First-principles data

compound, symmetry, method, calculated Eg [eV]
trigonal AlAsGa2P2, P3m1, B3LYP, 2.42